Compound	Space group	Theory	Remark	Calculated band gap [eV]
triclinic Li$_4$B$_9$S$_9$	P-1	DFT-HSE06	-	3.66
orthorhombic SrTbAuTe$_3$	Cmcm	DFT-HSE06	4f levels left out	1.19
orthorhombic Be$_4$H$_7$F	Pmn2$_1$	DFT-HSE06	-	7.16
Sr2SnI6	C2/m	DFT-HSE06	-	3.01
cubic Ba$_2$ZnH$_6$	Fm-3m	DFT-HSE06	-	2.77
cubic Mg$_6$CrS$_8$	Fm-3m	DFT-HSE06	-	0.00
monoclinic BaSn$_2$O$_3$	C2/c	DFT-HSE06	-	1.73
trigonal CaBe$_2$As$_2$	P-3m1	DFT-HSE06	-	1.26
tetragonal Hf$_3$Ag$_4$	I4/mmm	DFT-r2SCAN	-	0.00
triclinic C$_6$H$_{20}$CuN$_{10}$	P-1	r²SCAN+rVV10	-	1.62
monoclinic Mg$_4$Mo$_2$O$_9$	C2/c	r²SCAN+U	-	1.45
Cs3ScNp2Te6	C2/m	DFT-HSE06	-	1.30
monoclinic MgIrCl$_6$	C2	DFT-HSE06	-	0.67
rhombohedral Li$_2$UZrO$_6$	R3	DFT-HSE06	-	3.90
HoScO2Se	P21/m	DFT-HSE06	4f levels left out	3.27
monoclinic CsLaCdO$_3$	P2$_1$/m	DFT-r2SCAN	-	2.65